First-principles data

Pd6GeSi2 (space group P3), neutral V_Si center (site 1 of 2), 27-atom cell / r²SCAN+rVV10 / average DOS within approximately ±0.4 eV of the Fermi level 0.329 states/eV per atom
layered LiTiO2 / r²SCAN+rVV10 / average DOS within approximately ±0.4 eV of the Fermi level 0.397 states/eV per atom
alpha-SnO (space group P4/nmm), Sb_Sn center, 1 in 16 / DFT-LDA / average DOS within approximately ±0.4 eV of the Fermi level 0.073 states/eV per atom
KNi2Se2 (space group I4/mmm), neutral V_Ni center, 25-atom cell / GGA-PBEsol (remark: doubtful: the average over energy may be far from the value at the Fermi level itself, and can even change the other way) / average DOS within approximately ±0.4 eV of the Fermi level 1.046 states/eV per atom
Al3VO6 (space group R-3) / GGA-PBEsol (remark: doubtful) / average DOS within approximately ±0.4 eV of the Fermi level 0.188 states/eV per atom / electron spin polarization in an energy window around EF 85.31 %
Pd2Si (space group I4/mmm), neutral V_Pd center, under +1.5% of biaxial strain in the (001) plane, 24-atom cell / GGA-PBEsol / average DOS within approximately ±0.4 eV of the Fermi level 0.432 states/eV per atom
Sr3Ca5In2Bi2 (space group Fmm2) / r²SCAN / average DOS within approximately ±0.4 eV of the Fermi level 0.580 states/eV per atom / mixing energy relative to Ca4InBi and Sr4InBi in the P4mm structure -21.44 meV per atom
BaSrAl7Ga (space group Cm) / PBE+D3(BJ) / average DOS within approximately ±0.4 eV of the Fermi level 0.290 states/eV per atom